RPBE on r2SCAN geometries predicts that Ta diffusion by exchange with a vacancy in AlNi (Pm3̄m) (Ni-substitutional, in a pair with V_Ni, rich limits at Δμ_i = 0 or zero vacancy formation energy, whichever is reached first, without other compounds) (remark: the same calculation in r2SCAN missed its lab check; an upper bound; diffusion in real samples may be far faster) has an E_a for diffusion, equilibrium c_v, Ni-rich of 3.28 eV and an E_a for diffusion, equilibrium c_v, Al-rich of 2.24 eV.